Q: What does PBEsol give for rhombohedral BaSnS3 (R-3c, rhombohedral) (remark: doubtful)?
A: The hole mass (harmonic mean over directions) is 0.584 m_e.

Task: estimate the PBEsol result for orthorhombic ordered AlP0.75As0.25 (Amm2, orthorhombic).
Answer: hole mass (harmonic mean over directions) 0.319 m_e, shear modulus (Hill average) 44.17 GPa, Young's modulus (Hill average) 112.6 GPa, Poisson's ratio (Hill average) 0.274 and Vickers hardness (empirical estimate) 6.670 GPa

Task: estimate the HSE06 result for monoclinic ordered Al0.4In0.2Ga0.4As (Cm, monoclinic).
Answer: hole mass (harmonic mean over directions) 0.207 m_e and energy of mixing from Al3Ga2As5 and In3Ga2As5 in the Imm2 structure 4.267 meV/atom

Q: What does PBEsol give for monoclinic Li2BiSbO4 (P2/m, monoclinic)?
A: The hole mass (harmonic mean over directions) is 1.111 m_e, the shear modulus (Hill average) is 18.52 GPa, the Young's modulus (Hill average) is 51.38 GPa, the Poisson's ratio (Hill average) is 0.387 and the longitudinal speed of sound in a polycrystal is 3.910 km/s.

Q: What does PBEsol give for tetragonal Zr2Ni2AlSb (I-42d, tetragonal)?
A: The hole mass (harmonic mean over directions) is 0.626 m_e, the shear modulus (Hill average) is 79.57 GPa, the Young's modulus (Hill average) is 199.6 GPa, the elastic constant C11 is 258.4 GPa, the elastic constant C12 is 75.65 GPa and the elastic constant C13 is 74.64 GPa.

Q: What does r2SCAN give for rhombohedral ordered In0.2Al0.8P0.8As0.2 (R3m, rhombohedral)?
A: The hole mass (harmonic mean over directions) is 0.367 m_e.

Q: What does r2SCAN give for monoclinic ordered Al0.25Ga0.75Sb0.25As0.75 (Pm, monoclinic)?
A: The hole mass (harmonic mean over directions) is 0.151 m_e.

Task: estimate the vdW-DF result for orthorhombic InSnF5 (Immm, orthorhombic) (remark: doubtful).
Answer: hole mass (harmonic mean over directions) 2.381 m_e